Compound	System	Theory	Remark	Result
gas-phase reaction TaCl5(NH3) → TaCl5 + NH3	-	a collision-limit estimate on ωB97M-V//PBE0-D3(BJ)	not checked against measurements	log10 of an upper bound on the high-pressure rate constant in s⁻¹ (200 °C) 4.4; log10 of an upper bound on the high-pressure rate constant in s⁻¹ (300 °C) 6.7; log10 of an upper bound on the high-pressure rate constant in s⁻¹ (400 °C) 8.2
gas-phase reaction NbCl5(NMe3) → NbCl5 + NMe3	-	a collision-limit estimate on CCSD(T)//PBE0-D3(BJ)	not checked against measurements	log10 of an upper bound on the high-pressure rate constant in s⁻¹ (200 °C) 6.7; log10 of an upper bound on the high-pressure rate constant in s⁻¹ (300 °C) 8.6; log10 of an upper bound on the high-pressure rate constant in s⁻¹ (400 °C) 10.0
gas-phase reaction Hf(OMe)4 → Hf(OMe)3 + OMe	-	a collision-limit estimate on ωB97M-V//PBE0-D3(BJ)	not checked against measurements	log10 of an upper bound on the high-pressure rate constant in s⁻¹ (200 °C) -33.3; log10 of an upper bound on the high-pressure rate constant in s⁻¹ (300 °C) -23.9; log10 of an upper bound on the high-pressure rate constant in s⁻¹ (400 °C) -17.3
gas-phase reaction W(PF3)3 → W(PF3)2 + PF3	-	a collision-limit estimate on ωB97M-V//PBE0-D3(BJ)	not checked against measurements	log10 of an upper bound on the high-pressure rate constant in s⁻¹ (200 °C) -8.2; log10 of an upper bound on the high-pressure rate constant in s⁻¹ (300 °C) -3.1; log10 of an upper bound on the high-pressure rate constant in s⁻¹ (400 °C) 0.4
gas-phase reaction HfI(OMe)3 → Hf(OMe)3 + I	-	a collision-limit estimate on ωB97M(2)//PBE0-D3(BJ)	not checked against measurements	log10 of an upper bound on the high-pressure rate constant in s⁻¹ (200 °C) -24.0; log10 of an upper bound on the high-pressure rate constant in s⁻¹ (300 °C) -16.7; log10 of an upper bound on the high-pressure rate constant in s⁻¹ (400 °C) -11.6
gas-phase reaction Al(SiH3)Cl2 → AlCl2 + SiH3	-	a collision-limit estimate on ωB97M-V//PBE0-D3(BJ)	not checked against measurements	log10 of an upper bound on the high-pressure rate constant in s⁻¹ (200 °C) -15.2; log10 of an upper bound on the high-pressure rate constant in s⁻¹ (300 °C) -9.5; log10 of an upper bound on the high-pressure rate constant in s⁻¹ (400 °C) -5.4
gas-phase reaction Cu(thd) → Cu + thd	thd: 2,2,6,6-tetramethyl-3,5-heptanedionato	a collision-limit estimate on CCSD(T)//PBE0-D3(BJ)	not checked against measurements; the program warned about an electronic state	log10 of an upper bound on the high-pressure rate constant in s⁻¹ (200 °C) -21.9; log10 of an upper bound on the high-pressure rate constant in s⁻¹ (300 °C) -14.9; log10 of an upper bound on the high-pressure rate constant in s⁻¹ (400 °C) -10.0
gas-phase reaction Mn(Me-amd)2 → Mn(Me-amd) + Me-amd	Me-amd: N,N'-dimethylacetamidinato	a collision-limit estimate on ωB97M-V//PBE0-D3(BJ)	not checked against measurements	log10 of an upper bound on the high-pressure rate constant in s⁻¹ (200 °C) -22.4; log10 of an upper bound on the high-pressure rate constant in s⁻¹ (300 °C) -14.9; log10 of an upper bound on the high-pressure rate constant in s⁻¹ (400 °C) -9.7
the gas-phase reaction AlH3(thf) → AlH3 + THF	thf: tetrahydrofuran	a collision-limit estimate on ωB97M-V//PBE0-D3(BJ)	not checked against measurements	log10 of an upper bound on the high-pressure rate constant in s⁻¹ (200 °C) 5.2; log10 of an upper bound on the high-pressure rate constant in s⁻¹ (300 °C) 7.2; log10 of an upper bound on the high-pressure rate constant in s⁻¹ (400 °C) 8.7
gas-phase reaction [InMe2(NEt2)]2 → 2 InMe2(NEt2)	-	a collision-limit estimate on ωB97M-V//PBE0-D3(BJ)	not checked against measurements	log10 of an upper bound on the high-pressure rate constant in s⁻¹ (200 °C) -2.2; log10 of an upper bound on the high-pressure rate constant in s⁻¹ (300 °C) 1.7
gas-phase reaction MgCp(NMe2) → MgCp + NMe2	-	a collision-limit estimate on CCSD(T)//PBE0-D3(BJ)	not checked against measurements	log10 of an upper bound on the high-pressure rate constant in s⁻¹ (200 °C) -13.5; log10 of an upper bound on the high-pressure rate constant in s⁻¹ (300 °C) -8.0; log10 of an upper bound on the high-pressure rate constant in s⁻¹ (400 °C) -4.1
the gas-phase reaction [Ca(NH2)2]2 → 2 Ca(NH2)2	-	a collision-limit estimate on ωB97M(2)//PBE0-D3(BJ)	not checked against measurements	log10 of an upper bound on the high-pressure rate constant in s⁻¹ (200 °C) -14.3; log10 of an upper bound on the high-pressure rate constant in s⁻¹ (300 °C) -8.5; log10 of an upper bound on the high-pressure rate constant in s⁻¹ (400 °C) -4.5
gas-phase reaction Lu(OMe)3 → Lu(OMe)2 + OMe	-	a collision-limit estimate on PBE0-D3(BJ)	not checked against measurements	log10 of an upper bound on the high-pressure rate constant in s⁻¹ (200 °C) -27.6; log10 of an upper bound on the high-pressure rate constant in s⁻¹ (300 °C) -19.5; log10 of an upper bound on the high-pressure rate constant in s⁻¹ (400 °C) -13.8
gas-phase reaction [Y(SiH3)3]2 → 2 Y(SiH3)3	-	a collision-limit estimate on ωB97M-V//PBE0-D3(BJ)	not checked against measurements	log10 of an upper bound on the high-pressure rate constant in s⁻¹ (200 °C) -16.7; log10 of an upper bound on the high-pressure rate constant in s⁻¹ (300 °C) -9.9; log10 of an upper bound on the high-pressure rate constant in s⁻¹ (400 °C) -5.2
gas-phase reaction LaCp2(SiMe3) → LaCp2 + SiMe3	-	a collision-limit estimate on ωB97M(2)//PBE0-D3(BJ)	not checked against measurements	log10 of an upper bound on the high-pressure rate constant in s⁻¹ (200 °C) -5.3; log10 of an upper bound on the high-pressure rate constant in s⁻¹ (300 °C) -0.9; log10 of an upper bound on the high-pressure rate constant in s⁻¹ (400 °C) 2.2
gas-phase reaction [Zn(Me-amd)2]2 → 2 Zn(Me-amd)2	Me-amd: N,N'-dimethylacetamidinato	a collision-limit estimate on ωB97M(2)//PBE0-D3(BJ)	not checked against measurements	log10 of an upper bound on the high-pressure rate constant in s⁻¹ (200 °C) 5.3; log10 of an upper bound on the high-pressure rate constant in s⁻¹ (300 °C) 7.9; log10 of an upper bound on the high-pressure rate constant in s⁻¹ (400 °C) 9.8
gas-phase reaction Fe(CO)4(thf) → Fe(CO)3(thf) + CO	thf: tetrahydrofuran	a collision-limit estimate on CCSD(T)//PBE0-D3(BJ)	not checked against measurements; a ground state's spin is unsure; a large T1 diagnostic; the program warned about an electronic state	log10 of an upper bound on the high-pressure rate constant in s⁻¹ (200 °C) 6.3; log10 of an upper bound on the high-pressure rate constant in s⁻¹ (300 °C) 8.7; log10 of an upper bound on the high-pressure rate constant in s⁻¹ (400 °C) 10.3
gas-phase reaction Hf(iPr)(OMe)3 → Hf(OMe)3 + iPr	-	a collision-limit estimate on PBE0-D3(BJ)	not checked against measurements	log10 of an upper bound on the high-pressure rate constant in s⁻¹ (200 °C) -9.2; log10 of an upper bound on the high-pressure rate constant in s⁻¹ (300 °C) -4.0; log10 of an upper bound on the high-pressure rate constant in s⁻¹ (400 °C) -0.4
gas-phase reaction Al(SiH3)3 → Al(SiH3)2 + SiH3	-	a collision-limit estimate on ωB97M-V//PBE0-D3(BJ)	not checked against measurements	log10 of an upper bound on the high-pressure rate constant in s⁻¹ (200 °C) -13.0; log10 of an upper bound on the high-pressure rate constant in s⁻¹ (300 °C) -7.6; log10 of an upper bound on the high-pressure rate constant in s⁻¹ (400 °C) -3.7
gas-phase reaction [GaMe2(OAc)]2 → 2 GaMe2(OAc)	-	a collision-limit estimate on r²SCAN-D4//PBE0-D3(BJ)	not checked against measurements	log10 of an upper bound on the high-pressure rate constant in s⁻¹ (200 °C) 10.5; log10 of an upper bound on the high-pressure rate constant in s⁻¹ (300 °C) 11.9; log10 of an upper bound on the high-pressure rate constant in s⁻¹ (400 °C) 12.9
the gas-phase reaction In(NMe2)3 → In(NMe2)2 + NMe2	-	a collision-limit estimate on CCSD(T)//PBE0-D3(BJ)	not checked against measurements; the program warned about an electronic state	log10 of an upper bound on the high-pressure rate constant in s⁻¹ (300 °C) -1.0; log10 of an upper bound on the high-pressure rate constant in s⁻¹ (400 °C) 2.2
gas-phase reaction Ru(Me-amd)2(CO)2 → Ru(Me-amd)(CO)2 + Me-amd	Me-amd: N,N'-dimethylacetamidinato	a collision-limit estimate on r²SCAN-D4//PBE0-D3(BJ)	not checked against measurements	log10 of an upper bound on the high-pressure rate constant in s⁻¹ (400 °C) -1.1
the gas-phase reaction Ti(NCO)(OMe)3 → Ti(OMe)3 + NCO	-	a collision-limit estimate on CCSD(T)//PBE0-D3(BJ)	not checked against measurements	log10 of an upper bound on the high-pressure rate constant in s⁻¹ (200 °C) -28.0; log10 of an upper bound on the high-pressure rate constant in s⁻¹ (300 °C) -19.7; log10 of an upper bound on the high-pressure rate constant in s⁻¹ (400 °C) -13.9
the gas-phase reaction Mn(C5Me5)2 → Mn(C5Me5) + C5Me5	-	a collision-limit estimate on ωB97M-V//PBE0-D3(BJ)	not checked against measurements; the functionals disagree widely	log10 of an upper bound on the high-pressure rate constant in s⁻¹ (200 °C) -14.5; log10 of an upper bound on the high-pressure rate constant in s⁻¹ (300 °C) -8.3; log10 of an upper bound on the high-pressure rate constant in s⁻¹ (400 °C) -3.9